Formula & Space group & Method & Remark & Result \\
\hline
B2 Rh5 Sb1 Y2 & P4/mbm, No. 127 & r²SCAN & - & ΔHf -0.84 eV/atom \\
K2AgVSe4 & Fddd & r²SCAN+rVV10 shifted to the HSE06 gap & - & n∞ 2.46; electronic part of the relative permittivity (εel) 6.07; index of refraction at 589 nm 3.03; birefringence Δn at long wavelengths 0.129; refractive-index anisotropy at 589 nm 0.183; direct absorption onset at α = 1 μm⁻¹ 2.05 eV \\
Tb3InS6 & Pnnm & r²SCAN & 4f levels left out & theoretical band gap Eg 1.31 eV \\
C2 O6 Pt1 Yb1 & P-1, No. 2 & r²SCAN & - & electron occupation of the 5d subshell per ytterbium atom 0.8; DOS-weighted average of E − EF over occupied Yb 5d states -7.33 eV; electron occupation of the 4f subshell per ytterbium atom 13.7; DOS-weighted average of E − EF over occupied Yb 4f states -0.60 eV; electron occupation of the 5d subshell per platinum atom 8.4; DOS-weighted average of E − EF over occupied Pt 5d states -3.31 eV \\